Crystal; Symmetry; Method; Surface energy [J m⁻²]
Al2Ag3Rb (21-31) surface; P6/mmm; r²SCAN; 0.59